Crystal	System	Method	Remark	Result
unsupported (211) nanosheet comprising 5 cationic layers of antipolar Pbca-ZrO2	indices based on a 10.1 × 5.3 × 5.1 Å unit cell, bare surfaces	r2SCAN+rVV10	not checked against measurements	surface formation energy (mean of both faces) 1.49 J m⁻²; ΔE vs. bulk monoclinic (P21/c) 443.0 meV per cation; energy of the parent bulk crystal relative to the bulk monoclinic (P21/c) phase 21.0 meV per cation; magnitude of the vacuum-level offset between the two faces 0.00 eV
m-HfO2 (110) slab in vacuum (P21/c, 16 cation layers)	bare surfaces	r2SCAN+rVV10	not checked against measurements	surface formation energy (mean of both faces) 1.90 J m⁻²; ΔE vs. bulk monoclinic (P21/c) 281.1 meV per cation; magnitude of the vacuum-level offset between the two faces 0.00 eV
a free-standing (0001) film of 8 cation layers cut from α (corundum, R-3c) Al2O3	indexed on a 4.8 × 4.8 × 13.0 Å cell, with 1 HF taken up on each face per 20 Å² cell	one-shot HSE06 on r2SCAN+rVV10 orbitals and geometries	not checked against measurements	surface formation energy (mean of both faces, relative to the crystal and free HF at 0 K) 0.09 J m⁻²; energy relative to bulk corundum (α phase, R-3c) and isolated HF at 0 K 13.7 meV per cation; binding energy per adsorbed HF relative to the pristine film (negative for favorable binding) -2.018 eV
free-standing (110) film of 10 cation layers cut from zinc blende (F-43m) GaN	indices based on a 4.5 × 4.5 × 4.5 Å unit cell, bare surfaces	r2SCAN+rVV10	not checked against measurements	surface formation energy (mean of both faces) 2.26 J m⁻²; formation energy E_f with respect to bulk wurtzite (P63mc) 417.4 meV per cation; energy of the crystal that it was cut from relative to the bulk wurtzite (P63mc) phase 13.6 meV per cation; magnitude of the vacuum-level offset between the two faces 0.00 eV